DFT results

Co at the Σ3 (111)[1-10] symmetric tilt grain boundary in fcc Rh (one solute atom per 0.75 nm²) was studied in r2SCAN meta-GGA (remark: not checked against measurements; the host has moments that may be an artifact), where its segregation energy to the free surface, referenced to a substitutional solute in bulk Rh, without solute migration to another surface site after cleavage (negative favours segregation) equals -0.11 eV.